Calculated properties

Compound & Symmetry & System & Method & Result \\
\hline
Cu$_{4}$ZnSn & F$\bar{4}$3m & - & DFT-LDA & density of states within about 0.4 eV of the Fermi level 0.266 states/eV per atom \\
Sr$_{4}$Sb$_{2}$N(100) & I4/mmm & 7.5 Å slab & GGA-PBEsol & density of states within about 0.2 eV of the Fermi level 0.702 states/eV per atom \\
SrAcO$_{2}$I & I4mm & Te-on-I substitution, 1/5 substitution & r2SCAN meta-GGA & net spin moment of the cell 1 μB; largest spin moment on one atom 0.392 μB \\
ZrSnS$_{3}$Se & Imm2 & - & HLE16 & calculated widest gap near the Fermi level 0.419 eV; calculated gap between filled and empty levels 0.419 eV \\